{"formula": "beryllium–scandium neutral-atom pair in isolation", "case": "lowest electronic state found, head-on collision, by centre-of-mass energy", "xc": "scalar-relativistic r2SCAN", "remark": "not checked against measurements", "minimum approach distance at an energy of 1000 eV [Å]": 0.2814, "minimum approach distance at an energy of 3000 eV [Å]": 0.1594}
{"formula": "an isolated pair of neutral Kr and Os atoms", "case": "lowest electronic state found, head-on collision, by centre-of-mass energy", "xc": "scalar-relativistic MP2", "remark": "not checked against measurements; lacks spin-orbit coupling, which matters here; less sure, as one determinant describes the pair poorly", "minimum approach distance at an energy of 3 eV [Å]": 2.052}
{"formula": "titanium–cobalt neutral-atom pair in isolation", "case": "lowest electronic state found, head-on collision, by centre-of-mass energy", "xc": "scalar-relativistic r2SCAN", "remark": "not checked against measurements; r2SCAN's free Ti atom has a configuration that isn't the lowest in CCSD(T); r2SCAN's free Co atom has a configuration that isn't the lowest in CCSD(T)", "minimum approach distance at an energy of 1 eV [Å]": 1.414, "minimum approach distance at an energy of 3 eV [Å]": 1.358, "minimum approach distance at an energy of 10 eV [Å]": 1.244, "minimum approach distance at an energy of 30 eV [Å]": 1.091, "minimum approach distance at an energy of 100 eV [Å]": 0.883}
{"formula": "oxygen–sulfur neutral-atom pair in isolation", "case": "lowest electronic state found, head-on collision, by centre-of-mass energy", "xc": "scalar-relativistic MP2", "remark": "not checked against measurements", "minimum approach distance at an energy of 1 eV [Å]": 1.141, "minimum approach distance at an energy of 3 eV [Å]": 1.110, "minimum approach distance at an energy of 10 eV [Å]": 1.032, "minimum approach distance at an energy of 30 eV [Å]": 0.911, "minimum approach distance at an energy of 100 eV [Å]": 0.735, "minimum approach distance at an energy of 300 eV [Å]": 0.528}
{"formula": "magnesium–bismuth neutral-atom pair in isolation", "case": "lowest electronic state found, head-on collision, by centre-of-mass energy", "xc": "scalar-relativistic PBE0", "remark": "not checked against measurements; lacks spin-orbit coupling, which matters here", "minimum approach distance at an energy of 1 eV [Å]": 2.177, "minimum approach distance at an energy of 3 eV [Å]": 1.975, "minimum approach distance at an energy of 10 eV [Å]": 1.679, "minimum approach distance at an energy of 30 eV [Å]": 1.374, "minimum approach distance at an energy of 100 eV [Å]": 1.064}
{"formula": "nickel–zirconium neutral-atom pair in isolation", "case": "lowest electronic state found, head-on collision, by centre-of-mass energy", "xc": "scalar-relativistic CCSD(T)", "remark": "not checked against measurements; less sure, as one determinant describes the pair poorly", "minimum approach distance at an energy of 100 eV [Å]": 1.006}
{"formula": "neon–copper neutral-atom pair in isolation", "case": "lowest electronic state found, head-on collision, by centre-of-mass energy", "xc": "scalar-relativistic ωB97M-V", "remark": "not checked against measurements", "minimum approach distance at an energy of 1 eV [Å]": 1.819, "minimum approach distance at an energy of 3 eV [Å]": 1.546, "minimum approach distance at an energy of 10 eV [Å]": 1.291, "minimum approach distance at an energy of 30 eV [Å]": 1.073, "minimum approach distance at an energy of 100 eV [Å]": 0.834, "minimum approach distance at an energy of 300 eV [Å]": 0.609}
{"formula": "an isolated pair of neutral V and Tl atoms", "case": "lowest electronic state found, head-on collision, by centre-of-mass energy", "xc": "scalar-relativistic ωB97M-V", "remark": "not checked against measurements", "minimum approach distance at an energy of 300 eV [Å]": 0.886, "minimum approach distance at an energy of 1000 eV [Å]": 0.651, "minimum approach distance at an energy of 3000 eV [Å]": 0.4661}
{"formula": "niobium–cadmium neutral-atom pair in isolation", "case": "lowest electronic state found, head-on collision, by centre-of-mass energy", "xc": "scalar-relativistic CCSD(T)", "remark": "not checked against measurements", "minimum approach distance at an energy of 3000 eV [Å]": 0.4914}
{"formula": "cadmium–osmium neutral-atom pair in isolation", "case": "lowest electronic state found, head-on collision, by centre-of-mass energy", "xc": "scalar-relativistic ωB97M-V", "remark": "not checked against measurements", "minimum approach distance at an energy of 300 eV [Å]": 0.980, "minimum approach distance at an energy of 1000 eV [Å]": 0.741, "minimum approach distance at an energy of 3000 eV [Å]": 0.545}
{"formula": "krypton–tin neutral-atom pair in isolation", "case": "lowest electronic state found, head-on collision, by centre-of-mass energy", "xc": "scalar-relativistic CCSD(T)", "remark": "not checked against measurements", "minimum approach distance at an energy of 1 eV [Å]": 2.458, "minimum approach distance at an energy of 3 eV [Å]": 2.169, "minimum approach distance at an energy of 10 eV [Å]": 1.835, "minimum approach distance at an energy of 30 eV [Å]": 1.529, "minimum approach distance at an energy of 100 eV [Å]": 1.197, "minimum approach distance at an energy of 300 eV [Å]": 0.930}
{"formula": "ruthenium–palladium neutral-atom pair in isolation", "case": "lowest electronic state found, head-on collision, by centre-of-mass energy", "xc": "scalar-relativistic r2SCAN", "remark": "not checked against measurements", "minimum approach distance at an energy of 1 eV [Å]": 1.837, "minimum approach distance at an energy of 3 eV [Å]": 1.755, "minimum approach distance at an energy of 10 eV [Å]": 1.591, "minimum approach distance at an energy of 30 eV [Å]": 1.388, "minimum approach distance at an energy of 100 eV [Å]": 1.138, "minimum approach distance at an energy of 300 eV [Å]": 0.915}
{"formula": "silicon–lead neutral-atom pair in isolation", "case": "lowest electronic state found, head-on collision, by centre-of-mass energy", "xc": "scalar-relativistic ωB97M-V", "remark": "not checked against measurements", "minimum approach distance at an energy of 300 eV [Å]": 0.835, "minimum approach distance at an energy of 1000 eV [Å]": 0.592, "minimum approach distance at an energy of 3000 eV [Å]": 0.4114}
{"formula": "helium–chromium neutral-atom pair in isolation", "case": "lowest electronic state found, head-on collision, by centre-of-mass energy", "xc": "scalar-relativistic PBE0", "remark": "not checked against measurements", "minimum approach distance at an energy of 1000 eV [Å]": 0.2157, "minimum approach distance at an energy of 3000 eV [Å]": 0.1133}
{"formula": "technetium–tellurium neutral-atom pair in isolation", "case": "lowest electronic state found, head-on collision, by centre-of-mass energy", "xc": "scalar-relativistic r2SCAN", "remark": "not checked against measurements", "minimum approach distance at an energy of 300 eV [Å]": 0.964, "minimum approach distance at an energy of 1000 eV [Å]": 0.709, "minimum approach distance at an energy of 3000 eV [Å]": 0.510}
{"formula": "zirconium–lead neutral-atom pair in isolation", "case": "lowest electronic state found, head-on collision, by centre-of-mass energy", "xc": "scalar-relativistic r2SCAN", "remark": "not checked against measurements; r2SCAN's free Zr atom has a configuration that isn't the lowest in CCSD(T); lacks spin-orbit coupling, which matters here", "minimum approach distance at an energy of 1 eV [Å]": 2.160, "minimum approach distance at an energy of 3 eV [Å]": 2.045, "minimum approach distance at an energy of 10 eV [Å]": 1.824, "minimum approach distance at an energy of 30 eV [Å]": 1.568, "minimum approach distance at an energy of 100 eV [Å]": 1.260}